Simulation summary

Task: estimate the DD-r²SCAN result for a native O interstitial adjacent to a substitutional Ge impurity at the Zr site (O_i–Ge_Zr) in monoclinic zirconium(IV) oxide (#14) (ground-state configuration in each charge state) (remark: the supercell may bias an open shell's anisotropy; not checked against measurements).
Answer: strain derivative of the defect formation energy, dE_f/dε, for biaxial tension in the (001) plane, q = +1, EF at the VBM 54 meV/% and rate of change of formation energy with axial tensile strain, stress applied along [100] only, charge +1, electron chemical potential at the valence band maximum 67 meV/%

Q: What does rev-vdW-DF2 on r²SCAN+rVV10 geometries give for one Pd atom on free-standing graphene with a divacancy whose 4 rim atoms are replaced by N and O in turn (remark: the same calculation in r2SCAN+rVV10 missed its lab check)?
A: The adsorption energy at the most stable site, relative to the isolated atom (positive = bound) is 1.61 eV and the energy relative to an adatom on the pristine sheet at its deepest site is -0.31 eV.

Task: estimate the DFT-PBEsol result for Zn/Si co-substituted wurtzite AlN with cation-site fractions of 8.33% Zn and 8.33% Si (Al40Zn4Si4N48 SQS (one configuration), (0001) film strained biaxially by +2%, homogeneous +P to -P or reverse switching through the layered hexagonal structure) (remark: not checked against measurements).
Answer: activation barrier for ferroelectric switching 278.6 meV per formula unit, ΔE between final and initial polarization states, E_final − E_initial, with dopants kept on their original sites 0.7 meV per formula unit and ½ΔP on switching, c-axis component 126.0 μC/cm2

Q: What does PBEsol ΔSCF on r²SCAN geometries give for a Si atom (bonded to 4 O at 1.62 to 1.67 Å; 5.0 Å into the amorphous SiO2 from the electrode's outer plane) in a stack of Ru(0001)/a-SiO2/Ru(0001) stack with 1.1 extra O atoms per nm² (remark: atoms' shifts narrowly missed their lab check; one small model of the interface; the shift's zero is unsure by a few tenths of an eV; the frozen core made Si's shifts 12% too large in test molecules)?
A: The Si 2p core-level shift with respect to the mean binding energy in a-SiO2 3–5.5 Å from the metal is -0.22 eV, the Si 2p ΔBE (initial state only, vs. the a-SiO2 average taken 3–5.5 Å from the metal) is -0.21 eV and the final-state contribution to the Si 2p core-level shift relative to the mean line in amorphous SiO2 3 to 5.5 Å from the metal is -0.01 eV.

Task: estimate the rev-vdW-DF2 with spin-orbit coupling result for ML PtSe2 atop polar ML CuInP2Se6 (√3×√3/1×1 supercell, twist angle 30°, polar layer strained to match, its polarization pointing toward PtSe2, which is on its Cu side) (remark: not checked against measurements).
Answer: valence band maximum of PtSe2 relative to that of the polar layer 0.105 eV, Ev of PtSe2 (vacuum level below the polar layer set to zero) -5.743 eV, CBM of PtSe2 relative to the CBM of the polar layer 0.189 eV and vacuum-aligned CBM of PtSe2 (vacuum reference below the polar layer) -4.623 eV

Q: What does DFT-r2SCAN give for one impact of a neutral 50 eV Ar atom on fluorinated monoclinic HfO2(-111) surface with 18.3 F atoms per nm² (incident along the normal, on a line that passes 1.14 Å from F 1.0 Å above the top and 1.30 Å from Hf 0.5 Å below the top, slab at 0 K) (remark: not checked against measurements; one trajectory, not a mean)?
A: The lasting energy change (of the relaxed slab holding the Ar and whatever left it, at rest, over the untouched slab and the free projectile) is 7.52 eV.

Task: estimate the DFT-r2SCAN result for a (210)-oriented surface of Si (elemental silicon) (#227) (18.2 Å thick slab, relaxed (1×1) surface, cleaved between atomic layers 0.61 Å apart) (remark: may be a surface state).
Answer: ionisation potential (vacuum level minus highest occupied level) 5.02 eV

Task: estimate the HSE06 ΔSCF on r²SCAN+rVV10 geometries result for an O atom (in CH3O3S; bonded to S; one of 2 alike) of reacted MeSO3H (split into CH3O3S (on Si) and H (on O)) on dehydrated amorphous SiO2 with strained, exposed Si sites and 1.4 free OH/nm² (0.69 nm⁻² coverage) (remark: its lab check passed, but had no case like this; one small patch, and a learned potential made the glass; the surface is metastable, as it has a lower form; other products may be lower).
Answer: O 1s core ionization energy (relative to the vacuum level of the surface with no adsorbate, calibrated using one experimental peak) 538.32 eV and ΔEB(O 1s) relative to the substrate line 0.16 eV

Q: What does TASK on r²SCAN geometries give for crystalline Si3Ge (P-4m2) with 7.5×10²⁰ cm⁻³ of Bi impurities at 6.25% Ge-site occupancy (ordered alloy, neutral dopants in a periodic supercell, undoped r2SCAN lattice parameters, without SOC) (remark: not checked against measurements; the sampled k-points may miss some valleys)?
A: The EF relative to the CB edge (undoped host, equal number of excess electrons, jellium countercharge) is 0.466 eV.

Task: estimate the HSE06 (relaxed in HSE06) + transition-state theory with r²SCAN prefactors result for a H2_i molecule in a-In-Ga-Zn-O at an In:Ga:Zn atomic ratio of 1:2:1 (sites beside voids, averaged) (remark: a learned potential made the glass; not checked against measurements).
Answer: log10 of the rate per second for H2 converting to one H on a metal site and a hydroxyl, lowest-barrier path, charge 0, at 100 °C 5.1, log10 of the rate per second for H2 converting to one H on a metal site and a hydroxyl, lowest-barrier path, charge 0, at 250 °C 6.9 and log10 of the rate per second for H2 converting to one H on a metal site and a hydroxyl, lowest-barrier path, charge 0, at 400 °C 7.9

Task: estimate the DFT-HSE06 result for Al_Ti in the TiN(001)–m-ZrO2(010)–TiN(001) capacitor stack (electrode surface layer at interface 1, local coordination 5×N + 1×O, areal concentration 9.2×10¹³ cm⁻²) (remark: one site in one model; only its sign was checked against measurements).
Answer: ΔΦe, positive for increasing effective work function 0.01 eV

Q: What does DFT-PBEsol give for Ir-site Cl at the [1-10] symmetric tilt Σ3 (112) grain boundary in CsCl-type IrAl (one solute atom per 0.88 nm²) (remark: not checked against measurements)?
A: The E_seg at the most stable segregation site, relative to a substitutional site in bulk IrAl (negative if bound) is -1.31 eV.

Task: estimate the PBE0-D3(BJ)//ωB97X-D3(BJ) result for the reaction AsH(OH)(g) + e⁻ → As(OH)⁺(g) + H⁻(g) + e⁻ (remark: not checked against measurements).
Answer: thermochemical threshold Eth(0 K) 10.64 eV

Task: estimate the a collision-limit estimate on r²SCAN-D4//PBE0-D3(BJ) result for the gas-phase reaction PCl2(OSiMe3) → PCl2 + OSiMe3 (remark: not checked against measurements).
Answer: log10 of the upper limit to the high-pressure-limit rate constant (s⁻¹) at 200 °C -24.7, log10 of the upper limit to the high-pressure-limit rate constant (s⁻¹) at 300 °C -16.9 and log10 of the upper limit to the high-pressure-limit rate constant (s⁻¹) at 400 °C -11.5

Task: estimate the scalar-relativistic r²SCAN result for an isolated N⁰–Ag⁰ atom pair (most stable electronic state found, plus sign indicates excess positive charge on the Ag side).
Answer: dipole moment function μ(R) at R = 1 Å -1.69 D, dipole moment function μ(R) at R = 1.1 Å -0.95 D, dipole moment function μ(R) at R = 1.2 Å -0.13 D, dipole moment function μ(R) at R = 1.3 Å 0.69 D, dipole moment function μ(R) at R = 1.4 Å 1.44 D and dipole moment function μ(R) at R = 1.5 Å 2.08 D

Task: estimate the DFT-r2SCAN result for a junction of one Al-terminated and one Al2-terminated θ-CuAl2(110) electrode separated by a layer of H with an areal density of 8.2 atoms nm⁻² (bottom-to-top order, close-packed directions parallel) (remark: an idealized interface).
Answer: closest H-Al approach 1.63 Å and closest H-Cu approach 3.16 Å

Q: What does r²SCAN+rVV10 give for Mo(NMe2)4 adsorbed on amorphous Si2N2O with 1.7 NH2, 3.4 OH and 3.4 NH per nm² (adsorbed as the whole molecule, 0.85 per square nanometre) (remark: not checked against measurements; one small patch, and a learned potential made the glass; the surface is metastable, as it has a lower form)?
A: The electronic adsorption energy ΔE_ads, exothermic negative is -0.85 eV.

Q: What does a collision-limit estimate on ωB97M-V//PBE0-D3(BJ) give for the gas-phase reaction Ir(MeCp)(C2H4)2 → Ir(MeCp)(C2H4) + C2H4 (remark: not checked against measurements)?
A: The log10 of the upper limit to the high-pressure-limit rate constant (s⁻¹) at 200 °C is -2.8, the log10 of the upper limit to the high-pressure-limit rate constant (s⁻¹) at 300 °C is 0.9 and the log10 of the upper limit to the high-pressure-limit rate constant (s⁻¹) at 400 °C is 3.6.

Task: estimate the r²SCAN+rVV10 result for a single Cu adatom on Cu(111) with In in a quarter of its top layer (remark: this method missed its lab check on metal adatoms; the added element's arrangement is assumed).
Answer: adsorption energy relative to the free atom (negative = bound) -3.348 eV

Task: estimate the ωB97X-D3(BJ) result for the bimolecular gas-phase exchange SiCl4 + SiH4 → SiHCl3 + SiH3Cl.
Answer: Si–H internuclear separation for the new bond in the first-listed product 1.47 Å, MBO(Si–H) for the new bond in the first product 0.94, first product's Hirshfeld charge on silicon 0.35 e, length of the new silicon–chlorine bond in the second reaction product 2.05 Å, Mayer bond order of the second product's new silicon–chlorine bond 1.13 and net charge on Si in the second product from Hirshfeld population analysis 0.34 e

Task: estimate the B2GP-PLYP-D3(BJ)//ωB97X-D3(BJ) result for the electron-attachment-induced cleavage of vapor-phase WF4 into neutral WF3 and the atomic fluorine anion (remark: not checked against measurements; a ground state's spin is unsure).
Answer: thermochemical threshold Eth(0 K) 2.12 eV

Q: What does DFT-r2SCAN give for nitrogen substituting for oxygen in amorphous InGaZnO4 generated with a cooling rate of 270 K/ps (averaged over sites, EF = CBM, ½N2 and ½O2 references) (remark: a learned potential made the glass; not checked against measurements, and a related check on crystals missed; a single hole may be bound too weakly)?
A: The defect formation energy, q = 0 is 4.64 eV.

Q: What does transition-state theory on r²SCAN+rVV10 give for the reaction Ru(dmbd)(CO)3 → Ru(dmbd)(CO)2* + CO* (Ru(dmbd)(CO)3 = tricarbonyl(2,3-dimethylbutadiene)ruthenium) on clean W(110) surface (supercell area 1.13 nm², p_gas = 10 Pa) (remark: this method missed its lab check on sticking probabilities; the product can fall back, so it assumes a further step that takes 1 s)?
A: The log10 of the site-normalised net rate (s⁻¹) at 150 °C, parallel reactions not considered is -0.8, the log10 of the site-normalised net rate (s⁻¹) at 250 °C, parallel reactions not considered is -0.5, the log10 of the site-normalised net rate (s⁻¹) at 350 °C, parallel reactions not considered is -0.2 and the log10 of the site-normalised net rate (s⁻¹) at 450 °C, parallel reactions not considered is 0.0.

Q: What does harmonic transition-state theory on rev-vdW-DF2 give for the surface reaction C5H4(C2H5)* + O* → cyclo[C(CHCH3)CHCHCHCH]* + OH* on the (110) facet of Mo (remark: this method missed its lab check on barriers)?
A: The log10 of the forward rate constant in site⁻¹ s⁻¹ at 200 °C and unit coverages is 2.3, the log10 of the forward rate constant in site⁻¹ s⁻¹ at 300 °C and unit coverages is 4.1, the log10 of the forward rate constant in site⁻¹ s⁻¹ at 400 °C and unit coverages is 5.4 and the log10 kb (s⁻¹ per site, unit coverages) at 300 °C is 8.1.

Q: What does HSE06 on r²SCAN geometries give for an O atom (bonded to 2 In and 2 Ga; 3.57 Å from the defect) at an O vacancy holding two H (charge +2; as one H on metal and a hydroxyl; the missing O was bonded to 4 In; nearest metals In at 2.1 Å, In at 2.3 Å, In at 2.6 Å, In at 2.6 Å and In at 3.3 Å) in a-In–Ga–Zn–O with cation ratio In:Ga:Zn = 4:2:3 (remark: such values missed their lab check; a learned potential made the glass)?
A: The ¹⁷O quadrupolar coupling constant C_Q is 2.12 MHz.

Task: estimate the DFT-PBEsol result for randomly placed Al atoms on Mo sites in Mo3Al (Pm-3n) (6.2 per 100 lattice sites, or 8% of the Mo sites).
Answer: N(EF) 0.48 states/(eV atom)

Q: What does HSE06 on r²SCAN geometries give for an O atom (bonded to 2 In and 1 Ga; 3.25 Å from the defect) at an O vacancy (charge +2; the missing O was bonded to 4 In; nearest metals In at 2.2 Å, In at 2.2 Å, In at 2.7 Å, In at 3.4 Å and In at 3.7 Å) in a-In–Ga–Zn–O with cation ratio In:Ga:Zn = 4:1:1 (remark: such values missed their lab check; a learned potential made the glass; includes a lasting rearrangement of the glass)?
A: The ¹⁷O quadrupolar coupling constant C_Q is 4.87 MHz.

Q: What does r²SCAN+rVV10 give for ZrO2:(In,Ta) in the polar Pca2₁ phase, on 12.5% and 12.5% of cation sites respectively (stress-free boundary conditions, one quasirandom Zr24In4Ta4O64 simulation cell, whole-cell polarization switching that swaps polar and spacer layers) (remark: this method missed its lab check; another path to the same state is lower; real films switch at far lower fields)?
A: The Ec,int from the path's maximum slope, forward direction is 10.5 MV/cm and the Ec,int from the path's maximum slope, backward direction is 10.8 MV/cm.

Q: What does HSE06-D3(BJ)//r²SCAN+rVV10 give for the etch step (*N)2(*NH)Si(OH) + HF(g) + H2O(g) → (*N)2SiF(OH)···*NH2 + H2O(g) (HF adding across the Si-N back bond (to *NH), with H2O as the proton's relay) on β-Si3N4(0001) with 6.0 NH2 and 6.0 NH per nm² (1.50 nm² cell)?
A: The calculated E_gap (thin slab, incl. surface states, before reaction) is 4.39 eV, the HOMO level of the slab before the etch step (E_vac = 0) is -5.08 eV, the slab LUMO energy vs. vacuum before the reaction step is -0.69 eV, the calculated thin-slab E_gap incl. surface states after reaction and desorption of any volatile product is 4.40 eV, the highest occupied energy level of the slab relative to vacuum after the reaction step and removal of any gaseous product is -5.23 eV and the lowest unoccupied energy level of the slab relative to vacuum after the reaction step and removal of any gaseous product is -0.83 eV.

Q: What does TASK on r²SCAN geometries give for Si3Ge (P-4m2) containing 1.5×10²¹ C atoms/cm³ in place of 4.17% of the Si atoms (ordered alloy, periodic array of neutral dopants, site beside 4 Si, at the undoped r2SCAN lattice, site symmetry -42m, no spin-orbit coupling) (remark: not checked against measurements; another form is close in energy, and other methods may prefer it)?
A: The doped-to-undoped conduction band velocity ratio at the filling level for one electron per dopant, corrected for supercell band folding is 0.96, the spectral weight of the unfolded conduction band at the level corresponding to one electron per dopant is 91 %, the carbon admixture in the conduction band at the level reached if each dopant gave one electron is 1.8 % and the replaced-atom character of the undoped conduction band at the energy corresponding to a filling of one electron per dopant is 2.0 %.

Task: estimate the r²SCAN on PBEsol geometries result for antisite mixing between the sublattices of LiAl (lithium aluminide) (#227) (long-range atomic order 0.75, ordered limit 1, random limit 0).
Answer: N(EF) 0.22 states/(eV atom) and excess energy per atom over the defect-free crystal 0.060 eV per atom

Task: estimate the r²SCAN+rVV10//rev-vdW-DF2 result for AlH(acac) adsorbed on Al-terminated RuAl(100) (acac: acetylacetonate) (remark: the same calculation in rev-vdW-DF2 missed its lab check).
Answer: formation energy relative to Al(s), CH4(g), H2O(g) and H2(g) 2.40 eV